{"compound": "HBr on fluorinated wurtzite ZnO(0001) (5.6 bridging F/nm²)", "system": "coverage 0.92 per nm², reacted: split into Br (on Zn) and H (on O), 1 Br-H bond opened", "method": "r²SCAN+rVV10", "remark": "the slab has an unscreened polarization field", "nonlocal correlation contribution to the adsorption energy (dispersion) [eV]": -0.20}
{"compound": "InMe3 adsorbed on bare rutile GeO2(110)", "system": "coverage 0.93 per nm², reacted: split into InC2H6 (on O) and CH3 (on Ge), 1 In-C bond opened", "method": "r²SCAN+rVV10", "nonlocal correlation contribution to the adsorption energy (dispersion) [eV]": -0.49}
{"compound": "Cl2 adsorption complex on clean Cu(100)", "system": "coverage 0.99 per nm², reacted: split into 2 × Cl (on Cu), 1 Cl-Cl bond opened", "method": "r²SCAN+rVV10", "nonlocal correlation contribution to the adsorption energy (dispersion) [eV]": -0.31}